[r2SCAN ΔSCF on r2SCAN+rVV10 geometries] Ru(0001)-p(2×2)-O (θ = 1/4, hcp sites), surface Ru atom (bonded to O and 9 Ru, and to 2 C of the adsorbate; 1.0 Å below the adsorbate-free surface's top heavy atom) beside intact adsorbed 3-hexyne, θ = 0.99 nm⁻² (remark: its lab check passed, but had no case like this): Ru 3d5/2 core-level binding energy relative to E_F (calibrated against one experimental peak) = 280.26 eV, XPS chemical shift of Ru 3d5/2 from the substrate component = 0.26 eV, initial-state term of ΔE_B(Ru 3d5/2) relative to the substrate line = 0.23 eV, final-state relaxation term in BE(Ru 3d5/2) − BE(substrate Ru 3d5/2) = 0.03 eV
[r2SCAN ΔSCF on r2SCAN+rVV10 geometries] clean RuAl(110), surface Ru atom (bonded to 6 Al and 4 Ru, and to Ti and I of the adsorbate; 0.1 Å above the adsorbate-free surface's top heavy atom; one of 2 alike) beside reacted TiI4 (split into I3Ti (on Al and Ru) and I (on Al and Ru)), θ = 1.00 nm⁻² (remark: its lab check passed, but had no case like this; its calibration, in a metal, may not carry over; other products may be lower): Ru 3d5/2 core-level binding energy relative to E_F (calibrated against one experimental peak) = 279.13 eV